Computed values

gamma-AlLiO₂, Na dopant on a Li site (Na_Li), 1 in 8 | PET-OMat-S+D3(BJ) (machine-learned potential) | substitution energy: 1.03 eV
ordered WS₁.₅Se₀.₅ (Cm), sheet, 1 layer | HSE (remark: doubtful) | ionization energy: 5.70 eV